Simulation summary

Within DFT (r2SCAN), interstitial F in amorphous InGaZnO4 (cooled at 3 K/ps) (Fermi level at the conduction band minimum, against ½F2) (remark: a learned potential made the glass; not checked against measurements) is found to have a standard deviation over sites of the formation energy (charge -1) of 0.21 eV.
Within ωB97X-D3(BJ), gaseous LuCl2⁻ (singlet, anion of: lutetium dichloride) is found to have a harmonic wavenumber (mode 1 of 3 in ascending order) of 10 cm-1, a harmonic wavenumber (mode 2 of 3 in ascending order) of 275 cm-1 and a harmonic wavenumber (mode 3 of 3 in ascending order) of 293 cm-1.
An O atom (bonded to 2 In and 1 Ga; to 3 In and 1 Ga without the defect; 3.36 Å from the defect) at an O vacancy (charge +2; the missing O was bonded to 2 In and 2 Zn; nearest metals In at 2.2 Å, Zn at 2.2 Å, Zn at 2.2 Å, In at 2.3 Å and Zn at 3.6 Å) in a-InGaZnO (In:Ga:Zn = 5:1:6) was studied in HSE06 on r2SCAN geometries (remark: such values missed their lab check; a learned potential made the glass; includes a lasting rearrangement of the glass), where its quadrupole coupling C_Q of ¹⁷O equals 3.00 MHz.
Within r2SCAN+rVV10, a freestanding Hf0.5Zr0.5O2 membrane with (100) faces and 2 cation layers, derived from the polar oIII polymorph (Pca2_1) (P ∥ c, alternating Hf/Zr planes, 2 H2O(ads)/26 Å² on each face) (remark: not checked against measurements) is found to have a mean bond length of O bound to 2 cations (at the polarization's positive face) of 2.01 Å, a mean Bader charge of O bound to 2 cations (at the polarization's positive face) of -1.26 e, a mean bond length of O bound to 3 cations (at the polarization's positive face) of 2.14 Å, a mean Bader charge of O bound to 3 cations (at the polarization's positive face) of -1.35 e, a mean bond length of O bound to 4 cations (at the polarization's positive face) of 2.18 Å and a mean Bader charge of O bound to 4 cations (at the polarization's positive face) of -1.33 e.
Within r2SCAN+rVV10, the band of the Si-O stretch of OH bonded to Si (mixed with the bend of OH bonded to Si; motion of the slab's own bonds; one mode per cell) at the reacting site before the step O-H* + SiMe3Cl → O-SiMe2Cl* + CH4 on α-cristobalite SiO2(101) slab bearing 4.9 single silanols (≡Si-OH) per square nanometer of surface (cell area 1.6 nm²) is found to have a mean length of the stretching bonds of 1.631 Å, a Cartesian force constant between the bond's two atoms (along the bond) of 26.0 eV/Å² and a share of the named motion in the band of 42 %.
Within HSE06 + one-dimensional multiphonon theory, a missing nitrogen atom adjacent to silicon at the gallium position (VN–SiGa) in α-gallium(III) nitride (total magnetic moment 1 μB for q = +3 and 0 μB for q = +2, metastable configuration at q = +2) (remark: one charge is never the lowest (negative U); the pair isn't bound at some charges; other routes probably dominate; the repulsion is overstated; such values missed their lab check badly, and real capture can be far faster) is found to have a direct multiphonon capture cross-section at 300 K (hole capture at charge +2) of 3.5e-22 cm², a direct multiphonon capture cross-section at 150 K (hole capture at charge +2) of 6e-24 cm², a direct multiphonon capture cross-section at 450 K (hole capture at charge +2) of 2.2e-21 cm², a direct multiphonon capture coefficient at 300 K (hole capture at charge +2) of 3.5e-15 cm³/s and an activation energy of the capture cross-section near 300 K (hole capture at charge +2) of 0.13 eV.
Within transition-state theory on rev-vdW-DF2//r2SCAN+rVV10, the reaction O-H* + AlMe2(OiPr) → O-AlMe(OiPr)* + CH4 (AlMe2(OiPr) = isopropoxodimethylaluminium) at a full inhibitor layer of aniline (bound by aniline + OH* → C6H6N* + H2O; 4.5 per nm²) on amorphous Al2O3 with 7.2 OH per nm² (1.11 nm² cell, gas at 10 Pa) (remark: not checked against measurements; one patch of a glass that a learned potential made; the slab has a lower form; with estimated vibrations) is found to have a log10 of the net rate per site in s⁻¹, ignoring competing reactions (150 °C) of -17.1, a log10 of the net rate per site in s⁻¹, ignoring competing reactions (250 °C) of -14.8 and a log10 of the net rate per site in s⁻¹, ignoring competing reactions (350 °C) of -13.2.
Within rev-vdW-DF2//r2SCAN+rVV10, the etch step *MoO2Cl + *Cl → MoO2Cl2(g) (the Mo is an adatom, and takes Cl from the terrace) on (110) surface of molybdenum carrying 0.9 Cl per nm² on the terrace (1.12 nm² surface cell) (remark: not checked against measurements) is found to have a reaction energy (to the separated products) of 5.43 eV, a reaction energy (to the adsorbed products, before desorption) of 0.61 eV, a desorption energy of the gaseous product of 4.82 eV, a reaction energy (to the adsorbed product in its lowest form found) of 0.44 eV and a desorption energy of the gaseous product (from its lowest adsorbed form found) of 4.99 eV.
Within binary-encounter-Bethe (BEB) theory on Hartree-Fock orbitals with an ωB97M-V threshold, gaseous Ga(OEt) (name: ethoxogallium) (remark: not checked against measurements) is found to have a peak total electron-impact ionization cross section of 9.95 Å² and an electron energy at the peak of the ionization cross section of 78 eV.
Within hybrid DFT (HSE06), V_O in amorphous In-Ga-Zn-O (In:Ga:Zn = 10:1:1 at. ratio) (Δμ = 0 relative to ½O2, E_F = CBM, sample 1 with 177 atoms) (remark: a learned potential made the glass; not checked against measurements) is found to have a lowest formation energy plus long-range migration barrier (charge +2) of 2.80 eV.
The reaction SiH3(NiPr2) → SiH2(NiPr2)* + H* (SiH3(NiPr2) = (diisopropylamino)silane) at a full inhibitor layer of aniline (bound by aniline → C6H6N* + ½ H2; 5.4 per nm²), less one molecule per cell, on bare Cu(111) surface (supercell area 1.48 nm², p_gas = 10 Pa) was studied in transition-state theory on optB88-vdW//r2SCAN+rVV10 (remark: not checked against measurements; from a constrained structure, not a true saddle; with estimated vibrations), where its log10 of the rate constant of the reaction from the adsorbed state in s⁻¹ (250 °C) equals -10.0.
Within RPBE//rev-vdW-DF2, the reaction CHCCHCCH* → CHCCHCC* + H* on Al/Co-terminated CoAl(110) is found to have an activation barrier from the adsorbed reactant of 0.88 eV.
Within r2SCAN+rVV10, the antipolar Pbca phase of Hf0.5Zr0.5O2 with Sc substituted on 6.25% of the cation sites and 1.56% of the O sites vacant for charge compensation (in-plane cell vectors of the polar phase's (111) plane scaled by +1% biaxial strain, own orientation of lowest energy, one special quasi-random Hf15Zr15Sc2O63 cell) (remark: not checked against measurements) is found to have an energy relative to the polar Pca21 film of -10.8 meV per formula unit.
Within RPBE on r2SCAN geometries, ruthenium at the carbon position (RuC) in trigonal tungsten semicarbide (P-31m) (lowest-energy inequivalent site, rich limits bounded by the elemental phases or spontaneous vacancy formation, competing compounds not considered) (remark: not checked against measurements) is found to have a solution energy (W-rich, Ru from bulk Ru) of 4.32 eV and a solution energy (C-rich, Ru from bulk Ru) of 4.43 eV.
Within DFT (r2SCAN), a Ga atom (bonded to 4 O; 3.92 Å from the defect) at an O vacancy (charge 0; the missing O was bonded to 1 In, 1 Ga and 1 Zn; nearest metals Ga at 1.4 Å, In at 1.8 Å, Zn at 2.5 Å, In at 3.5 Å and In at 3.5 Å) in amorphous In-Ga-Zn oxide (In:Ga:Zn = 1:1:4) (remark: not checked against measurements; a learned potential made the glass; with the core hole its sign may differ) is found to have an initial-state Ga 1s binding-energy shift (relative to its element's mean in the defect-free film) of 0.42 eV and an initial-state Ga 1s binding-energy shift (relative to the same atom without the defect) of 0.01 eV.
Within ωB97M(2) with measured sublimation enthalpies and rev-vdW-DF2's formation energy of the solid, the reaction Ti(CH3)2Cp2(g) + 3 Al(C2H5)3(g) → Al3Ti(s) + 12/5 CpH(g) + 9 C2H4(g) + 53/10 H2(g) (remark: the same calculation in ωB97M-V missed its lab check) is found to have a reaction enthalpy at 298 K of 8.76 eV.